First-principles data

Calculations on GeSe2Sr (Pmn21, #31) with r2SCAN+rVV10 yield an unsigned quadrupole coupling constant (QCC) of Ge of 16.6 MHz and a Ge NQR frequency ν_NQR (highest line) of 2.69 MHz. With r2SCAN, we obtain for BFeLaN (P4/nmm, #129) an unsigned quadrupole coupling constant (QCC) of N of 0.166 MHz and a N NQR frequency ν_NQR (highest line) of 0.124 MHz. Calculations on CrFeGaMn (I-4m2, #119) with r2SCAN yield an unsigned quadrupole coupling constant (QCC) of Ga of 7.31 MHz and a Ga NQR frequency ν_NQR (highest line) of 3.66 MHz. Calculations on LaRu2SiP (I4mm) with r2SCAN yield an unsigned quadrupole coupling constant (QCC) of Ru of 29.5 MHz, a Ru NQR frequency ν_NQR (highest line) of 8.71 MHz, a V_zz(Si) of 3.89 ×10²¹ V/m², a silicon electric field gradient (EFG) asymmetry parameter of 0.00, a V_zz(P) of 3.32 ×10²¹ V/m² and a phosphorus electric field gradient (EFG) asymmetry parameter of 0.00.